Task: estimate the DFT (r2SCAN) result for tetragonal RbNa₂VO₄ (I4̄2m).
Answer: mean electron mass 2.50 electron masses

Task: estimate the DFT (r2SCAN) result for trigonal HgVAsO₆ (P312).
Answer: mean electron mass 1.10 electron masses